At the r2SCAN level, ScMgGa2 (space group Cmcm) shows a Drude plasma energy ħΩ_p of 4.24 eV, an rms band velocity at the Fermi level of 5.84 ×10⁵ m/s, a resistivity–mean free path product (ρλ) of 16.9 ×10⁻¹⁶ Ω m², a min. plasma freq. of 4.03 eV, a max. plasma freq. of 4.50 eV and a resistivity–mean free path product along the best axis of 14.3 ×10⁻¹⁶ Ω m².

According to r2SCAN, CaPtSn4 (space group P21/m) has a Drude plasma energy ħΩ_p of 4.15 eV, an rms band velocity at the Fermi level of 6.48 ×10⁵ m/s, a resistivity–mean free path product (ρλ) of 19.7 ×10⁻¹⁶ Ω m², a min. plasma freq. of 3.50 eV, a max. plasma freq. of 4.83 eV and a resistivity–mean free path product along the best axis of 14.4 ×10⁻¹⁶ Ω m².

At the r2SCAN level, LaScRh (space group P4/nmm) shows a Drude plasma energy ħΩ_p of 3.91 eV, an rms band velocity at the Fermi level of 3.48 ×10⁵ m/s, a resistivity–mean free path product (ρλ) of 11.8 ×10⁻¹⁶ Ω m², a min. plasma freq. of 3.49 eV, a max. plasma freq. of 4.64 eV and a resistivity–mean free path product along the best axis of 9.27 ×10⁻¹⁶ Ω m².

At the r2SCAN level, trigonal Y3ZnGa2 (space group P-3m1, #164) shows a Drude plasma energy ħΩ_p of 3.09 eV, an rms band velocity at the Fermi level of 4.00 ×10⁵ m/s, a resistivity–mean free path product (ρλ) of 23.4 ×10⁻¹⁶ Ω m², a min. plasma freq. of 3.01 eV, a max. plasma freq. of 3.24 eV and a resistivity–mean free path product along the best axis of 21.5 ×10⁻¹⁶ Ω m².

At the r2SCAN level, hexagonal Sr2Ni2AsP (space group P-6m2, #187) shows a Drude plasma energy ħΩ_p of 4.25 eV, an rms band velocity at the Fermi level of 4.53 ×10⁵ m/s, a resistivity–mean free path product (ρλ) of 15.0 ×10⁻¹⁶ Ω m², a min. plasma freq. of 0.64 eV, a max. plasma freq. of 5.18 eV and a resistivity–mean free path product along the best axis of 10.3 ×10⁻¹⁶ Ω m².

According to r2SCAN, V2Fe3Zn2 (space group Cmmm) has a Drude plasma energy ħΩ_p of 2.86 eV, an rms band velocity at the Fermi level of 2.90 ×10⁵ m/s, a resistivity–mean free path product (ρλ) of 21.7 ×10⁻¹⁶ Ω m², a min. plasma freq. of 1.18 eV, a max. plasma freq. of 3.62 eV and a resistivity–mean free path product along the best axis of 15.7 ×10⁻¹⁶ Ω m².

According to r2SCAN+rVV10, monoclinic La6AuTe5 (space group C2/m, #12) has a Drude plasma energy ħΩ_p of 1.91 eV, an rms band velocity at the Fermi level of 2.89 ×10⁵ m/s, a resistivity–mean free path product (ρλ) of 42.6 ×10⁻¹⁶ Ω m², a min. plasma freq. of 1.79 eV, a max. plasma freq. of 2.01 eV and a resistivity–mean free path product along the best axis of 37.5 ×10⁻¹⁶ Ω m².

According to r2SCAN, tetragonal CaCrCoP2 (space group I-4m2, #119) has a Drude plasma energy ħΩ_p of 2.81 eV, an rms band velocity at the Fermi level of 3.33 ×10⁵ m/s, a resistivity–mean free path product (ρλ) of 22.4 ×10⁻¹⁶ Ω m², a min. plasma freq. of 2.79 eV, a max. plasma freq. of 2.81 eV and a resistivity–mean free path product along the best axis of 21.2 ×10⁻¹⁶ Ω m².